First-principles data

- Y2Ru2Zn [Immm], [010], [100] shear strain component = +2.4%: HSE06 hybrid DFT N(E) within ~0.2 eV of E_F 0.454 states/eV per atom, total energy per atom referenced to zero strain 1.564 meV/atom, shear stress 1.046 GPa
- W2Mo2Si5Ge3 [I4mm]: HISS theoretical VBM–CBM gap 0.00 eV
- ScAlN2 [P3m1]: r2SCAN meta-GGA (remark: without LO-TO splitting) maximum zone-center phonon frequency (no LO-TO splitting) 690 cm-1
- La2CoNiSe6 [R-3]: AM05 E_form -1.04 eV per atom